Calculations on a surface Rh atom (bonded to 9 Rh, and to W of the adsorbate; 0.2 Å above the adsorbate-free surface's top heavy atom) beside the adsorbed product of the step WF6 → WF5* + F* on bare (111)-oriented rhodium surface (at a coverage of 1.01/nm²) with r2SCAN on r2SCAN+rVV10 geometries (remark: the product may have lower forms) yield a ground-state Bader charge of Rh of -0.32 e and a Bader charge of Rh with the core hole (hole charge included) of -0.41 e.
Calculations on Rh_i in amorphous MgAl2O4 (q = -1, ensemble mean over amorphous models, lowest-energy site in each) with r2SCAN (remark: a learned potential made the glass) yield a Rh Bader charge of -0.91 e and a total spin moment M_tot of 0.0 μ_B.
With r2SCAN, we obtain for Rh on the Ta site in TaSi2 (P6_222, #180) a net Bader charge of rhodium of -0.66 e, a Rh site moment, m(Rh) of 0 μ_B, an Ω_rel of -3.7 Å^3, a nearest Rh–Si separation of 2.57 Å and a nearest Rh–Ta separation of 3.24 Å.
Calculations on Rh on Ta's site in Ta2C (P-3m1) with r2SCAN yield a net Bader charge of rhodium of -0.49 e, a Rh site moment, m(Rh) of 0 μ_B, an Ω_rel of -3.0 Å^3 and a nearest Rh–C separation of 2.22 Å.